* Au1 In4 Pd5 [P4/mmm]: r2SCAN meta-GGA lattice constant a 3.268 Å, lattice constant c 16.15 Å, density 11.44 g/cm³, mean distance to the nearest neighbour 2.803 Å, shortest distance from Pd to its first shell of neighbours 2.756 Å, longest distance from Pd to its first shell of neighbours 3.291 Å
* 2H-YCuO2 [P63/mmc], -2.4% biaxial strain in the (10-10) plane: DFT (PBEsol) theoretical smallest direct gap 2.618 eV
* Mg2Ga [C2/m]: SevenNet-0 (machine-learned potential) energy relative to the P-62c structure 55.63 meV/atom
* Co2 Fe1 Ni2 Pt5 [P2/m]: r2SCAN meta-GGA magnetic moment 1.1 μB/atom
* Na2LiNiH6 [Fm-3m]: LDA (VWN) density of states within about 0.2 eV of the Fermi level 0.253 states/eV per atom
* AgCoF4 [Cmmm]: PBEsol+DMFT largest lasting moment of a d shell in the paramagnet 2.856 μB, largest instantaneous moment of a d shell 2.883 μB
* Al1 Au1 Hf2 [I4/mmm]: DFT-LDA density of states within about 0.2 eV of the Fermi level 0.873 states/eV per atom, mean Fermi velocity 4.320 10⁵ m/s
* C6H6Br2N2O [P-1]: HSE06+D3(BJ) theoretical band gap 3.9 eV
* Be2 Mg1 Te6 Zn3 [P3m1]: HSE12s theoretical band gap 2.6 eV
* B1 In4 N1 P4 [R3m], uniaxial strain ε = -2.4% along [0001]: DFT (PBEsol) energy relative to the unstrained cell 5.861 meV/atom, uniaxial stress, positive in tension -3.738 GPa
* K1 O1 Tl1 [C2/m], uniaxial strain ε = +0.8% along [100]: GLLB-SC theoretical band gap 2.9 eV
* Cd1 Hg3 Te8 Zn4 [P3m1]: Stillinger-Weber (force field) bulk modulus 48 GPa
* Cl1 Li4 N1 [R-3m], (10-10) plane strained biaxially by +3%, remaining dimensions unchanged: DFT (PBEsol) static dielectric constant 11
* Ni3Pt4Cu [P4/mmm]: r2SCAN+rVV10 magnetic moment 0.5 μB/atom
* Co3 Ni2 Ru1 [Amm2]: DFT (PBEsol) formation energy 0.1 eV/atom
* H6 Sn1 Ti1 [Fm-3m]: optB86b-vdW magnetic moment 0.2 μB/atom